Task: estimate the r²SCAN result for Bi segregated to a substitutional site at the Σ5 (210)[001] STGB in fcc Cu (1 Bi per 0.14 nm² of GB, tension ⊥ GB, 0 K, fixed lateral cell, 30-site bicrystal, min. lateral size 3.6 Å, GB–GB distance 12 Å, ε = 0 at the clean bicrystal's length).
Answer: distance between the Cu-Cu neighbours that the load stretches most (at the highest stress) 3.79 Å, radius of the largest void, to the nearest nucleus (at the highest stress) 2.4 Å and largest lateral slip between neighbouring atoms (at the highest stress) 0.2 Å